| formula | space group | case | method | remark | result |
|---|---|---|---|---|---|
| NaKI2Cl4 | P-1, triclinic | - | DFT (r2SCAN) | - | static dielectric constant 8.1 |
| In4NAs2Bi | R3m, rhombohedral | - | DFT (PBEsol) | - | cell volume per atom 26.8 Å³/atom |
| L12 Pd3Cr | - | - | DFT (r2SCAN) | not the ground state | total magnetic moment per atom 0.79 μB per atom |
| RbNaO | R-3m | - | DFT (PBEsol) | doubtful: it relaxed to a cell whose proportions differ from the given one's by over 8% | orientationally averaged effective hole mass (harmonic average) 7.146 m0; Hill-averaged shear modulus GH 5.10 GPa; polycrystalline Young's modulus (Hill) 12.37 GPa; elastic tensor component C11 38.57 GPa; elastic tensor component C12 7.77 GPa |
| AuPtW | P4/nmm, tetragonal | - | HISS | without LO-TO splitting | highest-frequency Γ mode without LO–TO splitting 235 cm^-1 |
| ZrLiSe2 | P-3m1, trigonal | [0001] axis strained uniaxially by +1.5% | hybrid DFT (HSE06) | - | min. optical phonon freq. at Γ (imag. as negative) 143.8 cm^-1 |
| SnGeS4 | I-4, tetragonal | - | HSE06+BSE | - | BSE refractive index at 589 nm 2.596 |
| InAgTi6 | Pm-3, cubic | - | r2SCAN+D3(BJ)-ATM | - | formation energy -0.08 eV atom⁻¹ |
| LiN3 | R-3m, rhombohedral | - | DFT (r2SCAN) | - | electron effective mass m* 1.60 m0 |
| In3AlO4F4 | P3m1, trigonal | - | SevenNet-0 (machine-learned potential) | - | cell volume per atom 14.9 Å³/atom |
| RhIr2Ta3Zr6 | Cmmm, orthorhombic | (100) plane strained biaxially by +2.25%, remaining dimensions unchanged | SG4 | - | near-Fermi-level density of states (DOS, window half-width ≈ 0.4 eV) 0.927 states/eV per atom; energy difference ΔE with respect to the unstrained lattice 20.12 meV per atom; avg. in-plane stress (+ = tension) 7.460 GPa |
| NbHfTiC3 | Imm2, orthorhombic | - | vdW-DF-C09 | - | cell volume per atom 11.2 Å³/atom |
| TaSr2O4 | I4/mmm, tetragonal | at 2 gigapascals | DFT (PBEsol) | - | near-Fermi-level density of states (DOS, window half-width ≈ 0.2 eV) 0.337 states/eV per atom |
| CaSr3Sb8 | Cm, monoclinic | - | PET-OMat-S (machine-learned potential) | - | bulk modulus 31 GPa |
| Ba2As2O7 | Imma | - | DFT (PBEsol) | doubtful | one-third of the trace of the high-frequency dielectric tensor 5.333; direction-averaged n(0) 2.309 |
| Ga2PSb | I-42d, tetragonal | - | SCAN+rVV10 | - | cell volume per atom 23.9 Å³/atom |